A Ga atom (bonded to 4 O; 3.34 Å from the defect) at interstitial H (charge -1; as a hydroxyl; nearest metals Zn at 2.4 Å, In at 2.6 Å, In at 3.0 Å, Ga at 3.2 Å and Ga at 3.2 Å) in low-density a-InGaZnO$_4$ (ρ = 5.24 g/cm³) was studied in r²SCAN (remark: such values missed their lab check; a learned potential made the glass; metals trap two of the electrons, and in HSE06 such forms are almost never as stable as charge +1; includes a lasting rearrangement of the glass; the sign means little, as η is near 1), where its NQCC C_Q for Ga-71 equals 14.9 MHz and its asymmetry η$_Q$ of the quadrupole coupling tensor equals 0.93.